- orthorhombic HfSi (hafnium monosilicide) (space group Pnma), Hf_Si–Si_i defect pair, lowest-energy configuration found: RPBE + dilute-defect thermodynamics with r²SCAN vibrations (remark: not checked against measurements) log₁₀ of the thermal-equilibrium defect concentration per lattice site at 400 °C at exact stoichiometry -51.1, log₁₀ of the thermal-equilibrium defect concentration per lattice site at 400 °C for an 0.2 at.% Hf excess -39.1, log₁₀ of the thermal-equilibrium defect concentration per lattice site at 400 °C for an 0.2 at.% Si excess -59.6
- Pd2Si (space group P-62m), Si on Pd's site, site of multiplicity 3 and symmetry m2m, lowest such form found: PBEsol + dilute-defect thermodynamics with r²SCAN vibrations (remark: not checked against measurements; the vibrations may not be converged with the k-points; the crystal distorts easily, so it may depend on the cell; may be far off, as the crystal is nearly unstable) log₁₀ of the thermal-equilibrium defect concentration per lattice site at 400 °C at exact stoichiometry -17.3, log₁₀ of the thermal-equilibrium defect concentration per lattice site at 400 °C for an 0.2 at.% Pd excess -28.3, log₁₀ of the thermal-equilibrium defect concentration per lattice site at 400 °C for an 0.2 at.% Si excess -6.1
- cubic CaAl<sub>2</sub> (space group Fd-3m), V<sub>Ca</sub> defect: PBEsol + dilute-defect thermodynamics with r²SCAN vibrations (remark: the same calculation in r2SCAN missed its lab check on diffusion in compounds) log₁₀ of the thermal-equilibrium defect concentration per lattice site at 400 °C at exact stoichiometry -12.9, log₁₀ of the thermal-equilibrium defect concentration per lattice site at 400 °C for an 0.2 at.% Al excess -8.6, log₁₀ of the thermal-equilibrium defect concentration per lattice site at 400 °C for an 0.2 at.% Ca excess -17.6
- Al3V (space group I4/mmm), interstitial V, V-V dumbbell on V's site, lowest such form found, D022 structure: r²SCAN + dilute-defect thermodynamics with r²SCAN vibrations (remark: not checked against measurements; uses lower magnetic states in which it wasn't relaxed) log₁₀ of the thermal-equilibrium defect concentration per lattice site at 400 °C at exact stoichiometry -36.1, log₁₀ of the thermal-equilibrium defect concentration per lattice site at 400 °C for an 0.2 at.% Al excess -43.2, log₁₀ of the thermal-equilibrium defect concentration per lattice site at 400 °C for an 0.2 at.% V excess -30.8
- orthorhombic CaSi (calcium monosilicide) (space group Cmcm), V<sub>Ca</sub> defect: RPBE + dilute-defect thermodynamics with r²SCAN vibrations (remark: the same calculation in r2SCAN missed its lab check on diffusion in compounds) log₁₀ of the thermal-equilibrium defect concentration per lattice site at 400 °C at exact stoichiometry -8.7, log₁₀ of the thermal-equilibrium defect concentration per lattice site at 400 °C for an 0.2 at.% Ca excess -15.0, log₁₀ of the thermal-equilibrium defect concentration per lattice site at 400 °C for an 0.2 at.% Si excess -3.5
- tetragonal CaAl<sub>4</sub> (space group I4/mmm), V<sub>Ca</sub> defect: r²SCAN + dilute-defect thermodynamics with r²SCAN vibrations (remark: this method missed its lab check on diffusion in compounds) log₁₀ of the thermal-equilibrium defect concentration per lattice site at 400 °C at exact stoichiometry -6.5, log₁₀ of the thermal-equilibrium defect concentration per lattice site at 400 °C for an 0.2 at.% Al excess -3.2, log₁₀ of the thermal-equilibrium defect concentration per lattice site at 400 °C for an 0.2 at.% Ca excess -19.5
- Hf2Si (space group I4/mcm), Hf vacancy: RPBE + dilute-defect thermodynamics with r²SCAN vibrations (remark: the same calculation in r2SCAN missed its lab check on diffusion in compounds) log₁₀ of the thermal-equilibrium defect concentration per lattice site at 400 °C at exact stoichiometry -25.7, log₁₀ of the thermal-equilibrium defect concentration per lattice site at 400 °C for an 0.2 at.% Hf excess -33.0, log₁₀ of the thermal-equilibrium defect concentration per lattice site at 400 °C for an 0.2 at.% Si excess -20.8
- LaSi2 (space group I41/amd), La on Si's site paired with interstitial Si, lowest such form found: PBEsol + dilute-defect thermodynamics with r²SCAN vibrations (remark: not checked against measurements) log₁₀ of the thermal-equilibrium defect concentration per lattice site at 400 °C at exact stoichiometry -46.6, log₁₀ of the thermal-equilibrium defect concentration per lattice site at 400 °C for an 0.2 at.% La excess -36.3, log₁₀ of the thermal-equilibrium defect concentration per lattice site at 400 °C for an 0.2 at.% Si excess -50.2
- orthorhombic TiSi<sub>2</sub> (titanium disilicide) (space group Cmcm), Si<sub>Ti</sub> defect: RPBE + dilute-defect thermodynamics with r²SCAN vibrations (remark: not checked against measurements) log₁₀ of the thermal-equilibrium defect concentration per lattice site at 400 °C at exact stoichiometry -15.2, log₁₀ of the thermal-equilibrium defect concentration per lattice site at 400 °C for an 0.2 at.% Si excess -9.8, log₁₀ of the thermal-equilibrium defect concentration per lattice site at 400 °C for an 0.2 at.% Ti excess -25.9
- ScSi (space group Cmcm), Sc vacancy: RPBE + dilute-defect thermodynamics with r²SCAN vibrations (remark: the same calculation in r2SCAN missed its lab check on diffusion in compounds) log₁₀ of the thermal-equilibrium defect concentration per lattice site at 400 °C at exact stoichiometry -13.8, log₁₀ of the thermal-equilibrium defect concentration per lattice site at 400 °C for an 0.2 at.% Sc excess -25.3, log₁₀ of the thermal-equilibrium defect concentration per lattice site at 400 °C for an 0.2 at.% Si excess -6.3
- orthorhombic TiAl<sub>2</sub> (space group Cmmm), V<sub>Al</sub> defect, 2-fold mmm site, lowest form of this kind found, setting with a < b: RPBE + dilute-defect thermodynamics with r²SCAN vibrations (remark: the same calculation in r2SCAN missed its lab check on diffusion in compounds) log₁₀ of the thermal-equilibrium defect concentration per lattice site at 400 °C at exact stoichiometry -11.8, log₁₀ of the thermal-equilibrium defect concentration per lattice site at 400 °C for an 0.2 at.% Al excess -13.5, log₁₀ of the thermal-equilibrium defect concentration per lattice site at 400 °C for an 0.2 at.% Ti excess -10.1
- orthorhombic AlHf (space group Cmcm), Hf<sub>Al</sub> defect: r²SCAN + dilute-defect thermodynamics with r²SCAN vibrations (remark: not checked against measurements) log₁₀ of the thermal-equilibrium defect concentration per lattice site at 400 °C at exact stoichiometry -9.6, log₁₀ of the thermal-equilibrium defect concentration per lattice site at 400 °C for an 0.2 at.% Al excess -16.5, log₁₀ of the thermal-equilibrium defect concentration per lattice site at 400 °C for an 0.2 at.% Hf excess -2.7